First-principles data

orthorhombic AgPS (Pnma), F replacing S, in the growth that favours it most by r2SCAN with HSE06 band edges => defect formation enthalpy with the Fermi energy at midgap 1.15 eV
tetragonal mercury beryllium sulfide (HgBeS₂) (I4̄2d), S-site vacancy by r2SCAN with HSE06 band edges (remark: further charges may be stable) => (2+/0) CTL above the VBM 0.98 eV, (2+/0) CTL below the CBM 1.52 eV, (0/2−) CTL above the VBM 2.48 eV, (0/2−) CTL below the CBM 0.02 eV